Simulation summary

| Compound | Space group | Theory | Enthalpy of formation [eV/atom] |
|---|---|---|---|
| Hf$_2$InS$_4$ | P2/m, #10 | r2SCAN+rVV10 | -1.48 |
| Nb$_{10}$ZrCrTe$_{16}$ | Pm, #6 | r2SCAN meta-GGA | -0.56 |